Simulation summary

[scalar-relativistic LDA] isolated neutral Na–Rb atom pair, state: lowest found, energy reference: free atoms (remark: not checked against measurements): interaction potential at an internuclear distance of 0.2 Å = 7795.3 eV, interaction potential at an internuclear distance of 0.25 Å = 4896.1 eV, interaction potential at an internuclear distance of 0.3 Å = 3205.2 eV, interaction potential at an internuclear distance of 0.35 Å = 2181.5 eV, interaction potential at an internuclear distance of 0.4 Å = 1543.3 eV, interaction potential at an internuclear distance of 0.45 Å = 1131.3 eV
[PBE0-D3(BJ)/SMD//B3LYP-D4] the aqueous cleavage of the Si-N bond of Si(OH)2-NH in the ring Si(OH)2NH(SiH2NH)2 (a cluster model of silicon nitride) by H3PO4, 3 further explicit waters, etchant at 1 mol/L, associative path (remark: this method missed its lab check): free energy of the third transition state (Si-N bond breaking) with respect to the isolated reactants at 25 °C = 20.2 kJ mol⁻¹, Gibbs free energy change from the separated reactants to the product complex at 25 °C = -52.5 kJ mol⁻¹
[DD-RSH-CAM] ordered Ga0.125Al0.875N [Cm, no. 8], Cr_Al, alloy with ordered site occupancy, 4b crystallographic site with 4 adjacent nitrogen atoms, 1.89 Å away on average (remark: this method missed its lab check on levels): E_ZPL (electron capture, initial charge +1) = 3.60 eV, dFC (electron capture, initial charge state +1) = 1.00 eV, average phonon energy ⟨ħω⟩ for electron trapping at a defect of charge +1 = 95 meV, lower limit on the Huang–Rhys factor for electron capture by a center of charge +1 = 10.6, classical CC-diagram barrier to nonradiative electron trapping by a defect of charge +1 = 1.68 eV, luminescence peak if a centre of charge +1 captures an electron radiatively = 2.60 eV
[r²SCAN+rVV10] Si(100)-(2×1), with one NH2 and one H on each dimer, and every NH2 on the same side of the row, etch step (*Si)2(*SiH)Si(NH2) + HF(g) + HF(g) → (*Si)2SiF(NH2) + *SiH2 + HF(g) (HF breaking the Si-Si dimer bond, with a second HF as the proton's relay), 1.18 nm² cell: Δμ⊥ per cell (outward positive, post-step minus pre-step surface, any gas product gone) = 0.04 e Å
[HSE] t-HfO2 (P42/nmc) with 6.25% N on the anion sites and 3.12% compensating O vacancies (per O site), fully relaxed Hf32O58N4 supercell (remark: not checked against measurements; the tetragonal cell is distorted, and is tetragonal only on average): mean electronic dielectric constant = 4.58
[BEEF-vdW on rev-vdW-DF2 geometries] bare Co(0001), ordered monolayer of the thiol C11H24OS (R-SH → RS* + ½ H2, R = 11-hydroxyundecyl) (remark: not checked against measurements; a small difference, which magnifies errors): reaction energy per additional molecule as coverage goes from 3.81 to 4.76 nm⁻² (negative if favourable) = -1.6 eV, reaction energy per additional molecule as coverage goes from 4.76 to 5.44 nm⁻² (negative if favourable) = -2.3 eV
[transition-state theory on PBE0-D3(BJ) with Lindemann falloff] gas-phase reaction HN(CH3)2 → CH3NCH2 + H2 (remark: the same calculation in ωB97M-V missed its lab check on main-group rates): log10(k/s⁻¹) at 300 °C and 100 Pa N2 = -24.2
[r²SCAN+rVV10] SF6 on an initially clean, non-crystalline InGaZnO4 surface, molecular adsorption, coverage 0.86 nm⁻² (remark: one small patch, and a learned potential made the glass): deformation energy of the substrate = 0.01 eV, deformation energy of the adsorbate = 0.04 eV, adsorbate-surface interaction energy relative to the deformed fragments = -0.54 eV, Ec^nl contribution to E_ads = -0.26 eV
[rev-vdW-DF2] NH3 on W(110), cell cross-section 1.14 nm^2: eΦ at an adsorbate coverage of 0.9 per nm² = 4.27 eV, average net Bader charge on each adsorbate at 0.9 nm^-2 = 0.07 e, eΦ at an adsorbate coverage of 3.5 per nm² = 2.86 eV, average net Bader charge on each adsorbate at 3.5 nm^-2 = 0.00 e, eΦ at an adsorbate coverage of 5.3 per nm² = 2.54 eV, average net Bader charge on each adsorbate at 5.3 nm^-2 = -0.06 e
[r²SCAN+rVV10] NiCl2(10-14) slab, reaction Ni(NH3)* + NH3(g) → Ni(NH3)2* at a top Ni atom (originally bonded to 5 Cl), 1.44 nm^2 surface supercell (remark: not checked against measurements): energy of reaction for ligand uptake = -0.77 eV
[ωB97M(2)//PBE0-D3(BJ)] gaseous Cr(CO)3 (remark: a ground state's spin is unsure): energy of the singlet relative to the quintet = -97.3 kJ/mol, triplet energy relative to the quintet = 1.4 kJ mol⁻¹
[rev-vdW-DF2//r²SCAN+rVV10] a-SiO2 slab with 4.1 surface OH per nm², reaction [C4H12NSi]* + Ru(chd)(CO)3 → [C4H12NSi]Ru(chd)(CO)2* + CO (Ru(chd)(CO)3 = tricarbonyl(1,3-cyclohexadiene)ruthenium) at a full inhibitor layer of bis(dimethylamino)dimethylsilane (bound by SiMe2(NMe2)2 + H* → SiC4H12N* + C2H7N; 2.1 per nm²), simulation cell cross-section 1.45 nm² (remark: not checked against measurements; one patch of a glass that a learned potential made; the separated products may be too high; the slab has a lower form): overall reaction energy, separated reactants to separated products = 0.78 eV